Calculated properties

r2SCAN+rVV10 gives a-(La2O3)0.536(Al2O3)0.282(HfO2)0.182 (remark: a learned potential made the glass) a harmonic heat capacity (500 K) of 0.432 J/(g K) and a harmonic heat capacity (600 K) of 0.445 J/(g K).
HSE06 hybrid DFT predicts that F on N's site in amorphous Hf2Si2O5N2 (mean over sites) (remark: this method missed its lab check in oxides; a learned potential made the glass; only 2 of 6 sites gave a value) has a vertical level above valence band (charge +1 to 0) of 3.15 eV and a vertical level below conduction band (charge +1 to 0) of 1.09 eV.